{"compound": "cerium-doped TiO2 in the anatase (I41/amd) structure (Ce on 6.25% of Ti sites, 1.8×10²¹ Ce atoms per cm³)", "system": "periodic array of neutral dopants, at the undoped r2SCAN lattice, no spin-orbit coupling", "method": "LAK on r2SCAN geometries", "remark": "the same calculation in HSE06 missed its lab check; other states lie between the host-like edges", "calculated change in the band gap on doping (between the host-like band edges) [eV]": 0.063}
{"compound": "Zn2SnO4 (P4122), with 12.5% of Sn replaced by Ce (1.5 × 10^21 cm^-3)", "system": "periodic array of neutral dopants, at the undoped r2SCAN lattice, no spin-orbit coupling", "method": "LAK on r2SCAN geometries", "remark": "the same calculation in HSE06 missed its lab check; other states lie between the host-like edges", "calculated change in the band gap on doping (between the host-like band edges) [eV]": 0.201}
{"compound": "rutile-phase GeO2 (space group P42/mnm) with 4.17% of the Ge atoms replaced by Hf (1.5×10²¹ cm⁻³)", "system": "periodic array of neutral dopants, at the undoped r2SCAN lattice, no spin-orbit coupling", "method": "HSE06 on r2SCAN geometries", "remark": "this method missed its lab check", "calculated change in the band gap on doping (between the host-like band edges) [eV]": 0.219}
{"compound": "GaP (F-43m) with Ge on 1.56% of the P sites (3.9×10²⁰ cm⁻³)", "system": "periodic array of neutral dopants, at the undoped r2SCAN lattice, no spin-orbit coupling", "method": "TASK on r2SCAN geometries", "remark": "the same calculation in HSE06 missed its lab check", "calculated change in the band gap on doping (between the host-like band edges) [eV]": -0.139}
{"compound": "InP (F-43m) with N on 6.25% of the P sites (1.2×10²¹ cm⁻³)", "system": "periodic array of neutral dopants, at the undoped r2SCAN+rVV10 lattice, no spin-orbit coupling", "method": "TASK on r2SCAN geometries", "remark": "the same calculation in HSE06 missed its lab check", "calculated change in the band gap on doping (between the host-like band edges) [eV]": -0.653}
{"compound": "GaSb (F-43m) with Cd replacing 3.12% of the Ga atoms (5.5×10²⁰ cm⁻³)", "system": "periodic array of neutral dopants, at the undoped r2SCAN+rVV10 lattice, no spin-orbit coupling", "method": "r2SCAN", "remark": "the same calculation in HSE06 missed its lab check", "calculated change in the band gap on doping (between the host-like band edges) [eV]": -0.025}
{"compound": "Si3Ge (P-4m2) with N on 1.04% of the Si sites (3.8×10²⁰ cm⁻³)", "system": "ordered alloy, periodic array of neutral dopants, site beside 4 Si, at the undoped r2SCAN lattice, site symmetry m, no spin-orbit coupling", "method": "r2SCAN", "remark": "not checked against measurements; another form is close in energy, and other methods may prefer it; other states lie between the host-like edges", "calculated change in the band gap on doping (between the host-like band edges) [eV]": 0.020}
{"compound": "BP (F-43m) with Te on 1.56% of the P sites (6.7×10²⁰ cm⁻³)", "system": "periodic array of neutral dopants, at the undoped r2SCAN lattice, no spin-orbit coupling", "method": "HSE06 on r2SCAN geometries", "remark": "this method missed its lab check", "calculated change in the band gap on doping (between the host-like band edges) [eV]": -0.054}
{"compound": "AlAs (F-43m) with C on 6.25% of the Al sites (1.4×10²¹ cm⁻³)", "system": "periodic array of neutral dopants, at the undoped r2SCAN lattice, no spin-orbit coupling", "method": "r2SCAN", "remark": "not checked against measurements", "calculated change in the band gap on doping (between the host-like band edges) [eV]": -0.073}
{"compound": "P6₃mc phase of ZnO with 1.39% of its oxygen atoms replaced by sulfur (5.9×10²⁰ cm⁻³)", "system": "periodic array of neutral dopants, at the undoped r2SCAN lattice, no spin-orbit coupling", "method": "LAK on r2SCAN geometries", "remark": "the same calculation in HSE06 missed its lab check", "calculated change in the band gap on doping (between the host-like band edges) [eV]": 0.029}
{"compound": "P63mc ZnO containing 2.6×10²¹ cm⁻³ of P_Zn substitutional defects (6.25% of Zn sites)", "system": "periodic array of neutral dopants, at the undoped r2SCAN lattice, site symmetry m, no spin-orbit coupling", "method": "LAK on r2SCAN geometries", "remark": "the same calculation in HSE06 missed its lab check", "calculated change in the band gap on doping (between the host-like band edges) [eV]": 0.557}
{"compound": "beryllium-doped 3C-SiC (F-43m) with [Be_Si] = 7.6×10²⁰ cm⁻³ (1.56% of that sublattice)", "system": "periodic array of neutral dopants, at the undoped r2SCAN lattice, site symmetry 3m, no spin-orbit coupling", "method": "LAK on r2SCAN geometries", "remark": "the same calculation in HSE06 missed its lab check; another form is close in energy, and other methods may prefer it", "calculated change in the band gap on doping (between the host-like band edges) [eV]": -0.018}